Simulation summary

We ran SevenNet-l3i5 (machine-learned potential) on substitutional S on the O site (next to 2 Sn and 2 Zn) in Zn4HfSnO8 in P2/m (1 in 16) and found that its substitutional energy is 2.70 eV. When Sb substituting for As (site 3 of 6) in InGa7P2As6 in Cm (1 in 12) is calculated with r²SCAN, the substitutional energy is 0.63 eV. When Sb substituting for P (site 1 of 2) in hexagonal ZrP in P63/mmc (1 in 16) is calculated with TM (remark: doubtful: it includes the strain energy of another functional's geometry), the substitutional energy is 2.61 eV. When substitutional As on the Si site in SrIrSi in P213 (1 in 8) is calculated with r²SCAN, the substitutional energy is -0.45 eV.